DFT results

| formula | case | theory | remark | Fermi level above the valence band edge [eV] | optical effective mass of the electrons [m_e] | unscreened plasma energy [eV] |
|---|---|---|---|---|---|---|
| Si3Ge (P-4m2) with As on 2.08% of the Ge sites (2.5×10²⁰ cm⁻³) | ordered alloy, periodic array of neutral dopants, at the undoped r2SCAN lattice, no spin-orbit coupling | LAK on r2SCAN geometries | the same calculation in HSE06 missed its lab check; the sampled k-points may miss some valleys | 1.111 | 0.456 | 0.872 |